With SCAN+rVV10, we obtain for Cr2SbTe6 [P-31m] an average DOS within approximately ±0.2 eV of the Fermi level of 0.466 states/eV per atom, a spin polarization near E_F of -0.53 % and a largest single-site spin moment (m_max) of 3.032 μ_B.